| compound | symmetry | theory | result | lab value |
|---|---|---|---|---|
| BiGa2Te4 | P4/nnc | r²SCAN+rVV10 | theoretical density 6.19 g/cm3; energy relative to competing phases -4 meV per atom; cohesive energy per atom 3.02 eV atom⁻¹ | - |
| V3Zn2 | I4/mmm, No. 139 | r²SCAN | theoretical density 6.87 g/cm3; energy relative to competing phases -11 meV per atom; cohesive energy per atom 3.48 eV atom⁻¹; DOS at E_F 0.64 per eV per atom | - |
| CsMgScS3 | Cmcm, No. 63 | r²SCAN | theoretical density 3.12 g/cm3; energy relative to competing phases 34 meV per atom; cohesive energy per atom 4.40 eV atom⁻¹ | - |
| CrB-type YGe | - | optB86b-vdW | theoretical density 5.98 g/cm3; energy relative to competing phases -43 meV per atom; DOS at E_F 0.49 per eV per atom | - |
| ZrTa2C3 | P-3m1, No. 164 | r²SCAN | theoretical density 11.59 g/cm3; energy relative to competing phases -1 meV per atom; cohesive energy per atom 8.24 eV atom⁻¹; DOS at E_F 0.26 per eV per atom | - |
| NbTcBe4 | P63mc | r²SCAN | theoretical density 5.96 g/cm3; energy relative to competing phases -100 meV per atom; cohesive energy per atom 5.09 eV atom⁻¹; DOS at E_F 0.22 per eV per atom | - |
| NaMn(CO3)2 | P-1 | r²SCAN+U | theoretical density 3.15 g/cm3; energy relative to competing phases -42 meV per atom | - |
| HoFe2B2 | I4/mmm, No. 139 | r²SCAN | theoretical density 8.57 g/cm3; energy relative to competing phases 48 meV per atom; DOS at E_F 0.29 per eV per atom | - |
| KPt2Se3 | R-3m, No. 166 | r²SCAN | theoretical density 7.16 g/cm3; energy relative to competing phases -58 meV per atom; cohesive energy per atom 4.05 eV atom⁻¹ | - |
| Ti2C | Fd-3m | r²SCAN | theoretical density 4.47 g/cm3; energy relative to competing phases 5 meV per atom; cohesive energy per atom 6.41 eV atom⁻¹; DOS at E_F 0.38 per eV per atom | - |
| Ba3Ge2N2 | P21/m | r²SCAN | theoretical density 5.33 g/cm3; energy relative to competing phases -28 meV per atom; cohesive energy per atom 4.11 eV atom⁻¹; DOS at E_F 0.20 per eV per atom | - |
| Al2WO6 | P-31m, No. 162 | r²SCAN | theoretical density 6.62 g/cm3; energy relative to competing phases 35 meV per atom; cohesive energy per atom 6.41 eV atom⁻¹ | - |
| Sc4Ni3Al16 | P4/mmm, No. 123 | r²SCAN | theoretical density 3.50 g/cm3; energy relative to competing phases 31 meV per atom; cohesive energy per atom 4.31 eV atom⁻¹; DOS at E_F 0.23 per eV per atom | - |
| RbAu3In4 | P4/mmm, No. 123 | r²SCAN | theoretical density 9.20 g/cm3; energy relative to competing phases 20 meV per atom; cohesive energy per atom 2.89 eV atom⁻¹; DOS at E_F 0.41 per eV per atom | - |
| CdGaON | Pmn2_1, No. 31 | r²SCAN | theoretical density 6.59 g/cm3; energy relative to competing phases 63 meV per atom; cohesive energy per atom 3.78 eV atom⁻¹ | - |
| HfSi2O6 | C2/c | r²SCAN | theoretical density 4.66 g/cm3; energy relative to competing phases 78 meV per atom; cohesive energy per atom 6.87 eV atom⁻¹ | - |
| Y5NiS4 | C2/m | r²SCAN | theoretical density 4.88 g/cm3; energy relative to competing phases 22 meV per atom; cohesive energy per atom 5.59 eV atom⁻¹; DOS at E_F 0.50 per eV per atom | - |
| Hf2VAl3 | P6_3/mmc, No. 194 | r²SCAN | theoretical density 7.78 g/cm3; energy relative to competing phases 28 meV per atom; cohesive energy per atom 5.15 eV atom⁻¹; DOS at E_F 0.25 per eV per atom | - |
| V3AsN | Cmcm, No. 63 | r²SCAN | theoretical density 6.62 g/cm3; energy relative to competing phases 61 meV per atom; cohesive energy per atom 5.19 eV atom⁻¹; DOS at E_F 0.60 per eV per atom | - |
| AgGaTeSe | Cc, No. 9 | r²SCAN | theoretical density 5.76 g/cm3; energy relative to competing phases 11 meV per atom; cohesive energy per atom 3.06 eV atom⁻¹ | - |
| AsPO5 | P212121 | r²SCAN | theoretical density 3.92 g/cm3; energy relative to competing phases -76 meV per atom; cohesive energy per atom 4.67 eV atom⁻¹ | - |
| Co5GaB2 | Immm, No. 71 | r²SCAN | theoretical density 8.13 g/cm3; energy relative to competing phases 76 meV per atom; cohesive energy per atom 4.97 eV atom⁻¹; DOS at E_F 0.44 per eV per atom | - |
| Bi6NbO12 | R-3, No. 148 | r²SCAN | theoretical density 8.78 g/cm3; energy relative to competing phases 47 meV per atom; cohesive energy per atom 4.39 eV atom⁻¹; DOS at E_F 0.50 per eV per atom | - |
| CaMg3(CO3)4 | R32, No. 155 | r²SCAN | theoretical density 2.89 g/cm3; energy relative to competing phases 5 meV per atom; cohesive energy per atom 5.85 eV atom⁻¹ | density = 2.87 g/cm³ (huntite, calculated from X-ray cell) |
| ZnAlON | Pmc2_1, No. 26 | r²SCAN | theoretical density 4.58 g/cm3; energy relative to competing phases 59 meV per atom; cohesive energy per atom 4.81 eV atom⁻¹ | - |
| BiMnAlO5 | Pbam | r²SCAN+U | theoretical density 6.92 g/cm3; energy relative to competing phases 15 meV per atom | - |
| rock salt ThN | Fm-3m, No. 225 | r²SCAN | theoretical density 11.83 g/cm3; energy relative to competing phases -94 meV per atom; cohesive energy per atom 7.09 eV atom⁻¹; DOS at E_F 0.51 per eV per atom | density = 11.9 g/cm³, cohesive energy = 1426 kJ/mol (heats of formation) |
| infinite-layer CaCuO2 | - | r²SCAN+U | theoretical density 4.82 g/cm3; energy relative to competing phases 13 meV per atom | - |
| InGeTe3 | P-31m, No. 162 | r²SCAN | theoretical density 5.64 g/cm3; energy relative to competing phases -22 meV per atom; cohesive energy per atom 2.89 eV atom⁻¹ | - |
| KP | P2_12_12_1, No. 19 | r²SCAN+rVV10 | theoretical density 2.14 g/cm3; energy relative to competing phases -10 meV per atom; cohesive energy per atom 2.81 eV atom⁻¹ | - |
| ordered Mg0.2Cd0.8O | I-4, No. 82 | r²SCAN | theoretical density 6.02 g/cm3; energy relative to competing phases 102 meV per atom; cohesive energy per atom 3.52 eV atom⁻¹ | - |
| AuCu3-type PuPd3 | Pm-3m | r²SCAN | theoretical density 13.21 g/cm3; energy relative to competing phases -105 meV per atom; cohesive energy per atom 4.60 eV atom⁻¹; DOS at E_F 0.79 per eV per atom | - |